crystal  case  functional  remark  result
asymmetric 40.5° grain boundary (5 -14 3)/(-5 -13 6) (Σ23) in fcc Rh  -  r2SCAN + Landauer transport  this method missed its lab check  specific resistance 0.423 fΩ m²; mean electron reflection probability (incident from the (5 -14 3) grain) 50.1 %; mean electron reflection probability (incident from the (-5 -13 6) grain) 49.5 %; Landauer conductance per area 1.178 ×10¹⁵ S/m²
Σ33 (225)[1-10] symmetric tilt grain boundary in fcc Ir  -  r2SCAN + Landauer transport  this method missed its lab check; may not be converged  specific resistance 0.592 fΩ m²; mean electron reflection probability 54.5 %; Landauer conductance per area 0.9210 ×10¹⁵ S/m²
Σ29 (520)[001] symmetric tilt grain boundary in fluorite NiSi2  -  r2SCAN + Landauer transport  this method missed its lab check on pure metals' clean boundaries; a lower structure may exist; may not be converged  specific resistance 4.13 fΩ m²; mean electron reflection probability 68.6 %; Landauer conductance per area 0.1660 ×10¹⁵ S/m²
twin boundary on the (32-54) plane of hcp Ru  -  LAK + Landauer transport  the same calculation in r2SCAN missed its lab check  specific resistance 0.634 fΩ m²; mean electron reflection probability 51.0 %; Landauer conductance per area 0.8050 ×10¹⁵ S/m²
Σ75 (7-51)[11-2] symmetric tilt grain boundary in CsCl-type RuAl  -  r2SCAN + Landauer transport  this method missed its lab check on pure metals' clean boundaries  specific resistance 1.10 fΩ m²; mean electron reflection probability 59.9 %; Landauer conductance per area 0.5451 ×10¹⁵ S/m²
Σ17(410)[001] STGB in fcc Al  -  PBEsol + Landauer transport  the same calculation in r2SCAN missed its lab check  specific resistance 0.293 fΩ m²; mean electron reflection probability 30.9 %; Landauer conductance per area 1.055 ×10¹⁵ S/m²
Σ85 (920)[001] symmetric tilt grain boundary in fcc Cu  -  r2SCAN + Landauer transport  this method missed its lab check  specific resistance 0.122 fΩ m²; mean electron reflection probability 12.1 %; Landauer conductance per area 0.9958 ×10¹⁵ S/m²
body-centred cubic Mo(001) / O / body-centred cubic Mo(001) stack with O at 28.5 × 10¹⁴ cm⁻²  stacking from bottom to top, close-packed rows parallel  LDA + Landauer transport  the same calculation in r2SCAN missed its lab check on sharp joins of pure metals; an idealized interface; its magnetic state is unsure; a lower structure may exist  specific resistance 6.88 fΩ m²; mean electron reflection probability 89.8 %; Landauer conductance per area 0.1305 ×10¹⁵ S/m²